When gaseous Al(CH2tBu)Cl2 (name: dichloro(neopentyl)aluminium) is calculated with G0W0@ωB97X-D3(BJ)//ωB97X-D3(BJ) (remark: not checked against measurements), the IE of occupied level 2, numbered from the top with degenerate levels merged is 11.6 eV, the IE of occupied level 3, numbered from the top with degenerate levels merged is 11.9 eV, the IE of occupied level 4, numbered from the top with degenerate levels merged is 11.9 eV, the IE of occupied level 5, numbered from the top with degenerate levels merged is 12.2 eV, the IE of occupied level 6, numbered from the top with degenerate levels merged is 12.4 eV and the IE of occupied level 7, numbered from the top with degenerate levels merged is 12.7 eV. When a lanthanum substitutional on zirconium complexed with hydrogen at an interstitial site (La<sub>Zr</sub>–H<sub>i</sub>) in zirconium silicate in I4<sub>1</sub>/amd, tetragonal (charge +1, spin 1/2, about C1 symmetry, nucleus: Si with 4 O at 1.60 to 1.68 Å, 1.68 Å from the atom with the most spin) is calculated with DFT-HSE06 (remark: this charge is never the stable one; the isotropic part lacks core polarization), the ²⁹Si isotropic hyperfine coupling constant is 18.7 MHz and the ²⁹Si dipolar hyperfine coupling T (A∥ = a<sub>iso</sub> + 2T) is -0.79 MHz. When Y,Ge-codoped t-HfO<sub>2</sub> (P42/nmc) with 12.5% Y and 6.25% Ge on the cation sublattice and 3.12% of O sites vacant for charge compensation (fully relaxed, single Hf<sub>26</sub>Y<sub>4</sub>Ge<sub>2</sub>O<sub>62</sub> SQS) is calculated with DFT (LDA) (remark: not checked against measurements; the tetragonal cell is distorted, and is tetragonal only on average), the tr(ε<sub>∞</sub>)/3 is 5.00. When a silicon substitutional on aluminum complexed with an oxygen self-interstitial (Si<sub>Al</sub>–O<sub>i</sub>) in corundum (alumina) (charge 0, spin 1/2, about C1 symmetry, nucleus: Si with 6 O at 1.70 to 1.95 Å, part of the defect, 3.72 Å from the atom with the most spin) is calculated with DFT-HSE06 (remark: this charge is never the stable one; the isotropic part lacks core polarization), the ²⁹Si principal hyperfine coupling constant (smallest in magnitude) is -12.4 MHz, the ²⁹Si A-tensor principal component of second-largest magnitude is -12.4 MHz and the largest-magnitude principal value of the ²⁹Si hyperfine tensor is -16.0 MHz. We ran PBEsol on HSE06 geometries on an O vacancy (charge 0; 0.6 Å into the amorphous In3GaZn2O8 from the interface; nearest its centre are Al at 1.6 Å, In at 1.8 Å and Ga at 2.4 Å) in a stack of amorphous Al2O3 on amorphous In3GaZn2O8 (remark: atoms' shifts narrowly missed their lab check; one small model of the interface) and found that its O 1s ΔBE due to the defect (initial state, single atom, r = 3.3 Å from the defect centre) is -0.43 eV, its O 1s ΔBE due to the defect (initial state, single atom, r = 3.6 Å from the defect centre) is -0.11 eV, its Zn 2p ΔBE due to the defect (initial state, single atom, r = 3.7 Å from the defect centre) is 0.06 eV and its Zn 2p ΔBE due to the defect (initial state, single atom, r = 3.9 Å from the defect centre) is -0.03 eV. When an O atom (bonded to 3 In and 1 Zn; 3.31 Å from the defect) at an O vacancy (charge 0; the missing O was bonded to 3 In and 1 Zn; nearest metals In at 1.7 Å, Zn at 1.9 Å, In at 2.5 Å, In at 2.6 Å and In at 3.2 Å) in amorphous oxide with a metal composition of In:Ga:Zn = 2:1:3 is calculated with DFT-r2SCAN (remark: not checked against measurements; a learned potential made the glass; includes a lasting rearrangement of the glass; with the core hole its sign may differ), the O 1s binding energy shift in the initial-state approximation, relative to the O mean in the pristine film is -0.47 eV and the O 1s binding energy shift in the initial-state approximation, relative to the same atom without the defect is 0.01 eV. We ran PW6B95-D3(BJ)//ωB97X-D3(BJ) on the gas-phase abstraction Ni(Me-amd)2 + OH → Ni(CH3NC(CH2)NCH3)(Me-amd) + H2O (Me-amd: N,N'-dimethylacetamidinate) (remark: the same calculation in ωB97M-V missed its lab check on transition metals' reaction enthalpies) and found that its reaction enthalpy ΔH<sub>r</sub> (298 K) is -88.8 kJ/mol. When the reaction NiCp2* → Ni(Cp)* + (Cp)* on Ni/Si-terminated NiSi(111) precovered with 5.2 CH3 per nm² (1.54 nm² cell) is calculated with harmonic transition-state theory on RPBE//rev-vdW-DF2 (remark: a lower path, on which other bonds change too, may exist; DFT didn't follow the whole path; the saddle is mainly another motion than the bond's breaking; may be too fast, as any rise to the separated fragments isn't counted), the log10 of the reactive sticking probability at 300 °C, assuming no blocking by the layer is -40.4. When a Ga atom (bonded to 4 O; 3.12 Å from the defect) at an O vacancy holding one H (charge -1; as H on metal; the missing O was bonded to 1 In, 1 Ga and 1 Zn; nearest metals Ga at 1.5 Å, In at 1.8 Å, Zn at 2.3 Å, In at 3.4 Å and Ga at 3.6 Å) in amorphous In-Ga-Zn oxide (In:Ga:Zn = 1:4:1) is calculated with HSE06 on r2SCAN geometries (remark: such values missed their lab check; a learned potential made the glass; metals trap two of the electrons, and in HSE06 such forms are almost never as stable as charge +1), the C_Q (e²qQ/h) of ⁷¹Ga is -17.8 MHz. We ran r2SCAN+rVV10 on a gain peak (mostly the O-H stretch of OH bonded to Mo) in the infrared difference spectrum (after less before, reacting groups only, field normal to the surface, 20 cm-1 line width) of the step O-MoO2Cl* + H2O → O-MoO2(OH)* + HCl (earlier: MoO2Cl2 binds at O-H and loses Cl as HCl) on hydroxylated m-HfO<sub>2</sub>(-111) with 2.3 terminal and 2.3 bridging OH groups per nm² (simulation cell of 1.3 nm²) (remark: such values missed their lab check in r2SCAN+rVV10; the product may have lower forms) and found that its harmonic wavenumber is 3806 cm-1. When the reaction CH2CC(O)O* → CHCC(O)O* + H* on Ir(100) is calculated with r2SCAN+rVV10//rev-vdW-DF2 (remark: not checked against measurements), the reaction energy at infinite separation of the adsorbed species is -0.21 eV. When a fluorine substitutional on oxygen complexed with a missing indium atom (F<sub>O</sub>–v<sub>In</sub>) in bixbyite indium oxide in Ia-3, cubic (6-fold O-coordinated In site, mean distance 2.19 Å, total magnetic moment 2 μB for q = +2 and 1 μB for q = +1) is calculated with HISS + one-dimensional multiphonon theory with HSE06 coupling (remark: the same atoms are lower as another defect; the host also self-traps holes; the repulsion is overstated; such values missed their lab check badly, and real capture can be far faster), the hole capture cross section by direct multiphonon emission at room temperature for the defect in charge state +1 is 4.3e-21 cm². When the band of the Ga-N stretch of N bonded to three Ga and Hf (mixed with the symmetric Hf-N stretch of N bonded to three Ga and Hf; the higher in wavenumber of 2 such; one mode per cell) at the reacting site after the step HfCl4 → HfCl3* + Cl* on clean GaN(10-10) (simulation cell of 1.0 nm²) is calculated with r2SCAN+rVV10 (remark: the product may have lower forms), the harmonic wavenumber is 525 cm-1. When the band of the antisymmetric Si-Cl stretch of Cl bonded to Si (3 modes per cell) at the reacting site after the step O-H* + Si2Cl6 → O-Si(SiCl3)Cl2* + HCl (SiCl3 = trichlorosilyl) on a-InGaZnO<sub>4</sub> terminated by OH at an areal density of 6.9 nm⁻² (simulation cell of 1.2 nm²) is calculated with DFT-PBEsol (remark: not checked against measurements; one small patch, and a learned potential made the glass; the product may have lower forms; rough, from few k-points), the IR intensity per cell summed over both in-plane directions is 160 km/mol. We ran harmonic transition-state theory on rev-vdW-DF2 on the reaction Al(CH3)2Cl2* → Al(CH3)2Cl* + Cl* on Al/Cu-terminated θ-CuAl2(101) (remark: this method missed its lab check on barriers) and found that its lg(k<sub>fwd</sub>/s⁻¹) at 200 °C is 9.6, its lg(k<sub>fwd</sub>/s⁻¹) at 300 °C is 10.1, its lg(k<sub>fwd</sub>/s⁻¹) at 400 °C is 10.4 and its log10 of the backward rate constant in site⁻¹ s⁻¹ at 300 °C and unit coverages is 6.8. When a platinum substitutional on gallium (Pt<sub>Ga</sub>) in GaAlSb<sub>2</sub> in P-4m2, tetragonal (chemically ordered alloy) is calculated with r2SCAN+rVV10, the QTAIM charge of the Pt atom with the defect in the 0 charge state is -0.75 e and the QTAIM charge of the Pt atom with the defect in the -2 charge state is -0.84 e. We ran r2SCAN on r2SCAN+rVV10 geometries on a Si atom (bonded to O and 3 C) of intact adsorbed SiMe3(OH) on bare Rh(111) slab (adsorbed at a surface density of 1.01 × 10¹⁴ per cm²) (remark: the hole is probably overscreened in this small cell) and found that its QTAIM charge of Si in the presence of the core hole, including the hole's charge is 2.18 e and its gain in QTAIM electron population of the adsorbate due to the core hole (exaggerates the charge transfer) is 0.35. When amorphous indium zinc oxide (In:Zn = 1:2 in atomic ratio) with interstitial oxygen (averaged across sites) is calculated with HSE06 (relaxed in HSE06) (remark: a learned potential made the glass; not checked against measurements, and a related check on crystals missed; the RPA puts such levels lower in energy), the (-2/0) charge transition level below the CBM is 0.76 eV. When an In atom (bonded to 5 O; 3.48 Å from the defect) at an O vacancy (charge +2; the missing O was bonded to 2 In, 1 Ga and 1 Zn; nearest metals In at 2.1 Å, Ga at 2.4 Å, In at 2.7 Å, Zn at 2.7 Å and In at 3.5 Å) in amorphous In-Ga-Zn oxide (In:Ga:Zn = 2:1:1) is calculated with DFT-r2SCAN (remark: such values missed their lab check, which had only other elements; a learned potential made the glass), the C_Q (e²qQ/h) of ¹¹⁵In is -315 MHz and the quadrupolar asymmetry is 0.49. We ran rev-vdW-DF2 on atomic H adsorbed on Ru/Si-terminated CsCl-type RuSi(110) precovered with 15.4 F per nm² (A = 0.97 nm²) (remark: the surface itself rearranges; the layer rearranges into a lower form than its reference; an adsorbed state may be short-lived; the layer has a lower arrangement that the search missed; the search may have missed a lower arrangement of the layer; may include a further rebuilding of the surface; the layer is metastable) and found that its shortest H–Ru bond length between adsorbate and surface is 1.66 Å and its shortest H–Si bond length between adsorbate and surface is 1.78 Å. When a Zn atom (bonded to 4 O; 3.10 Å from the defect) at an O vacancy holding one H (charge -1; as H on metal; the missing O was bonded to 3 In; nearest metals In at 1.9 Å, In at 2.0 Å, In at 2.7 Å, Zn at 3.0 Å and Zn at 3.1 Å) in amorphous indium-zinc oxide (2:1 In:Zn) is calculated with LAK on r2SCAN geometries (remark: such values missed their lab check; a learned potential made the glass; it may ionize in a larger cell; metals trap two of the electrons, and in HSE06 such forms are almost never as stable as charge +1), the ⁶⁷Zn C_Q is 29.4 MHz. We ran CCSD(T) with a fixed core hole on r2SCAN+rVV10 geometries on an N atom (bonded to 3 C and Al) of gaseous trihydrido(trimethylamine)aluminium (AlH3(NMe3)) (molecule in isolation) (remark: its lab check passed, but lacked some of these elements) and found that its ΔBE(N 1s) vs. gas-phase NH<sub>3</sub> (reference N bonded to 3 H) is 1.08 eV. We ran HSE06 on r2SCAN+rVV10 geometries on HfSSe (Se-Hf-S upward) on SnS<sub>2</sub>, AbC BaC stacked heterobilayer (atomic planes listed from the bottom, A/B/C for anions, layers strained to share one in-plane unit cell) (remark: not checked against measurements) and found that its calculated bandgap energy is 1.35 eV. We ran PBEsol ΔSCF on HSE06 geometries on an added N atom (bonded to 1 O at 1.49 Å, 1 Zr at 2.02 Å and 1 Hf at 2.14 Å; 0.6 Å into the orthorhombic Hf0.5Zr0.5O2 from the interface) at an O vacancy with added N (charge +1; 0.6 Å into the orthorhombic Hf0.5Zr0.5O2 from the interface) in a stack of orthorhombic Hf<sub>0.5</sub>Zr<sub>0.5</sub>O<sub>2</sub>(100)/amorphous SiO<sub>2</sub> stack (remark: atoms' shifts narrowly missed their lab check; one small model of the interface; the alloy is an ordered stand-in; includes a wider rearrangement of the stack) and found that its core-level N 1s binding energy (from the valence band maximum of orthorhombic Hf0.5Zr0.5O2, calibrated to one measured line) is 396.00 eV.